DFT results

Q: What does r2SCAN + harmonic transition-state theory give for an interfacial Si dangling bond (O₂Si back-bonds) at the Si(001)/SiO$_2$ interface, structural model 2 (0.9 Å into the amorphous SiO2 from interface 1, total charge 0, reaction: Si-F + H2O → Si-OH + HF) (remark: one path at one site in one model; only H's modes are counted, with one too many at the saddle; no tunnelling; not checked against measurements)?
A: The k$_f$,H/k$_f$,D at 125 °C is 1.4 and the k$_f$,H/k$_f$,D at 400 °C is 1.3.

Task: estimate the r2SCAN + harmonic transition-state theory result for a Si dangling bond (backed by two Si and one Ge, a centre of the Pb family) near the interface of SiO$_2$ on fully strained Si$_{0.5}$Ge$_{0.5}$(001) (a$_∥$ = a_Si) (0.9 Å into the Si0.5Ge0.5 from interface 1, total charge -1, reaction: Si-H + H in a bond of the channel → bare Si + H2) (remark: one path at one site in one model; the bonds that change differ from those named; only H's modes are counted; no tunnelling; the same calculation in HSE06 missed its lab check).
Answer: k$_f$,H/k$_f$,D at 125 °C 2.8 and k$_f$,H/k$_f$,D at 400 °C 2.0